formula; symmetry; theory; real relative permittivity (n² − k²) at 633 nm; dielectric loss factor ε″ at 633 nm wavelength
Ag7Zn; Fm-3m; r²SCAN; -18; 2.9
LaNiZn2Ga; Imm2; r²SCAN; -5.5; 15
Sc6SiTe3S2; C2/m; r²SCAN; 3.0; 12
SrPtAuAl2; P4/nmm; r²SCAN; -14; 13
vasilite (Pd16S7); -; r²SCAN; 1.2; 13
LaFe3Si2; P6_3/mmc; r²SCAN; -2.2; 17
ScCu4Ag; F-43m; r²SCAN; -7.6; 20
LaIr2Si; Cmcm; r²SCAN; 6.2; 20
ScMgGa; P6_3/mmc; r²SCAN; -2.4; 17
Sc4Pd3Ga16; P4/mmm; r²SCAN; -0.66; 33
CaPt4Si12; Im-3; r²SCAN; -3.6; 9.9
Ca3AgIn3Sn2; P-62m; r²SCAN; -8.7; 30
BiAlTaO6; P312; r²SCAN; 5.2; 4.1
Mg5ZrAu6; Immm; r²SCAN; -18; 18
Ni5GaAl2; Cmmm; r²SCAN; -9.8; 18
Sr2Ca2Pd15; R-3m; r²SCAN; -5.6; 19